Calculated properties

a-HfO$_{2}$ (6.7 OH/nm²), trichloro(cyclopentadienyl)hafnium adsorbed on a full inhibitor layer of bis(dimethylamino)dimethylsilane (bound by SiMe2(NMe2)2 + H* → SiC4H12N* + C2H7N; 1.7 per nm²), simulation cell cross-section 1.19 nm² by transition-state theory on ωB97M-V//r2SCAN+rVV10 (remark: not checked against measurements; one patch of a glass that a learned potential made; with estimated vibrations) → log10 of the rate constant of molecular desorption in s⁻¹ (150 °C) 11.3, log10 of the rate constant of molecular desorption in s⁻¹ (250 °C) 12.6
β-Si$_{3}$N$_{4}$(0001) with Si-H and NH surface densities of 6.0 and 6.0 nm⁻², Mo(CO)6 adsorbed, simulation cell cross-section 1.50 nm² by transition-state theory on optB88-vdW//r2SCAN+rVV10 (remark: not checked against measurements) → log10 of the rate constant of molecular desorption in s⁻¹ (150 °C) 11.2, log10 of the rate constant of molecular desorption in s⁻¹ (250 °C) 12.2, log10 of the rate constant of molecular desorption in s⁻¹ (350 °C) 12.9
Si(100)-(2×1), with one H on each dimer atom, carrying the product of Si-H* + MoCl5 → Si-MoCl4* + HCl, H2 adsorbed, simulation cell cross-section 1.18 nm² by transition-state theory on optB88-vdW//r2SCAN+rVV10 (remark: not checked against measurements) → log10 of the rate constant of molecular desorption in s⁻¹ (150 °C) 12.2, log10 of the rate constant of molecular desorption in s⁻¹ (250 °C) 12.1, log10 of the rate constant of molecular desorption in s⁻¹ (350 °C) 12.1, log10 of the rate constant of molecular desorption in s⁻¹ (450 °C) 12.0
clean W(110), tetrakis(dimethylamido)hafnium adsorbed on a full inhibitor layer of butylamine (bound by BuNH2 → C4H10N* + ½ H2; 6.1 per nm²), less one molecule per cell,, simulation cell cross-section 1.48 nm² by transition-state theory on r2SCAN+rVV10 (remark: not checked against measurements; with estimated vibrations) → log10 of the rate constant of molecular desorption in s⁻¹ (150 °C) 12.9
clean Cu(111), methoxo(methyl)bis(methylcyclopentadienyl)hafnium adsorbed on a full inhibitor layer of butylphosphonic acid (bound by BuPO3H2 → PC4H10O3* + ½ H2; 5.4 per nm²), simulation cell cross-section 1.48 nm² by transition-state theory on optB88-vdW//r2SCAN+rVV10 (remark: not checked against measurements; with estimated vibrations) → log10 of the rate constant of molecular desorption in s⁻¹ (150 °C) 10.9, log10 of the rate constant of molecular desorption in s⁻¹ (250 °C) 12.4
clean Co(0001), tetrakis(dimethylamido)hafnium adsorbed on a full inhibitor layer of butanethiol (bound by BuSH → C4H9S* + ½ H2; 6.1 per nm²), simulation cell cross-section 1.47 nm² by transition-state theory on optB88-vdW//r2SCAN+rVV10 (remark: not checked against measurements; with estimated vibrations) → log10 of the rate constant of molecular desorption in s⁻¹ (150 °C) 12.2
amorphous SiO2 with 4.1 OH per nm², ZrCl4 adsorbed on a full inhibitor layer of (dimethylamino)trimethylsilane (bound by SiMe3(NMe2) + H* → SiC3H9* + C2H7N; 2.8 per nm²), 1.45 nm² cell by transition-state theory on rev-vdW-DF2//r2SCAN+rVV10 (remark: not checked against measurements; one patch of a glass that a learned potential made; the slab has a lower form; with estimated vibrations) → log10 of the rate constant of molecular desorption in s⁻¹ (150 °C) 12.6
a-Al$_{2}$O$_{3}$ (7.2 OH/nm²), MoO2Cl2 adsorbed on a full inhibitor layer of butyl(dimethylamino)dimethylsilane (bound by SiMe2(nBu)(NMe2) + H* → SiC6H15* + C2H7N; 2.7 per nm²), simulation cell cross-section 1.11 nm² by transition-state theory on HSE06-D3(BJ)//r2SCAN+rVV10 (remark: not checked against measurements; one patch of a glass that a learned potential made; the slab has a lower form; with estimated vibrations) → log10 of the rate constant of molecular desorption in s⁻¹ (250 °C) 12.5
bare Mo(110), bis(tert-butylimido)bis(dimethylamido)molybdenum adsorbed on a full inhibitor layer of acetylacetone (enol) (bound by Hacac → C5H7O2* + ½ H2; 3.3 per nm²), 1.54 nm² cell by transition-state theory on optB88-vdW//r2SCAN+rVV10 (remark: not checked against measurements; with estimated vibrations) → log10 of the rate constant of molecular desorption in s⁻¹ (150 °C) 9.2, log10 of the rate constant of molecular desorption in s⁻¹ (250 °C) 11.3, log10 of the rate constant of molecular desorption in s⁻¹ (350 °C) 12.6
clean Ru(0001), tris(dimethylamino)silane adsorbed on a full inhibitor layer of (dimethylamino)trimethylsilane (bound by SiMe3(NMe2) → SiC5H14N* + ½ H2; 1.9 per nm²), simulation cell cross-section 1.57 nm² by transition-state theory on optB88-vdW//r2SCAN+rVV10 (remark: not checked against measurements; with estimated vibrations) → log10 of the rate constant of molecular desorption in s⁻¹ (150 °C) 11.2, log10 of the rate constant of molecular desorption in s⁻¹ (250 °C) 12.6
clean Pt(111), inhibitor layer of aniline (bound by aniline → aniline*), 1.67 nm² periodic slab, molecular surface concentration 0.6 nm⁻² by transition-state theory on rev-vdW-DF2//r2SCAN+rVV10 (remark: r2SCAN+rVV10 missed its lab check on layers' densities and losses) → log10 of the rate constant of molecular desorption in s⁻¹ (150 °C) -8.0, log10 of the rate constant of molecular desorption in s⁻¹ (250 °C) -2.7, log10 of the rate constant of molecular desorption in s⁻¹ (350 °C) 0.9, log10 of the rate constant of molecular desorption in s⁻¹ (450 °C) 3.4
amorphous WO3 with 4.1 OH per nm² (a model of tungsten's native oxide), carrying the product of O-H* + MoO2Cl2 → O-MoO2Cl* + HCl, H2 adsorbed, 1.46 nm² cell by transition-state theory on optB88-vdW//r2SCAN+rVV10 (remark: not checked against measurements; one patch of a glass that a learned potential made; the precursor's own reaction is doubtful) → log10 of the rate constant of molecular desorption in s⁻¹ (150 °C) 12.3, log10 of the rate constant of molecular desorption in s⁻¹ (250 °C) 12.2, log10 of the rate constant of molecular desorption in s⁻¹ (350 °C) 12.2, log10 of the rate constant of molecular desorption in s⁻¹ (450 °C) 12.1